At the rVV10 level, SnAt2 in R-3m shows a wavenumber of the lowest-lying optical phonon at the Brillouin zone centre (negative if imaginary) of 16.34 cm-1.